Simulation summary

Crystal  Space group  Case  Functional  Result
MoNb2W3  P4/mmm, no. 123  -  PET-MAD-S 1.6 (machine-learned potential)  highest zone-centre vibration of the computed cell 223.4 cm⁻¹
MgCdSeTe  R3m, no. 160  under 1 GPa pressure  SCAN  calculated band gap 1.44 eV
Mg2RuH6  Fm-3m, no. 225  -  EV93  mean electronic relative permittivity 4.899; long-wavelength refractive index (mean over directions) 2.213; birefringence (extraordinary less ordinary index) 0.000
Cs2LiIrCl6  P-3m1, no. 164  -  DFT-PBEsol  shear modulus (Hill average) 6.71 GPa; Young's modulus (Hill average) 17.20 GPa; elastic constant C11 28.41 GPa; elastic constant C12 8.95 GPa; elastic constant C13 3.49 GPa